r2SCAN+rVV10 gives the band of the antisymmetric Mo-Cl stretch of Cl bonded to Mo (the higher in wavenumber of 2 such; one mode per cell) at the reacting site after the step O-MoCl4* + SiH4 → O-MoHCl3* + SiH3Cl (earlier: MoCl5 binds at O-H and loses Cl as HCl) on α-cristobalite SiO2(101) slab bearing 4.9 single silanols (≡Si-OH) per square nanometer of surface (cell covering 1.6 square nanometres) (remark: noisy force constants; the product may have lower forms) a longitudinal interatomic force constant (Cartesian IFC) of the bond of 12.2 eV/Å².